Calculated properties

[RPBE on r2SCAN geometries] Hf on Ru's site in amorphous Ru37Ta37N26, mean over sites (remark: not checked against measurements; a learned potential made the glass; some hops end in hardly any well; some hops differ from the host atom's; only 1 site gave a value; sites were chosen for an easy hop of the host's atom): activation energy of the vacancy hop relative to Ru's own (barrier difference less binding) = -1.30 eV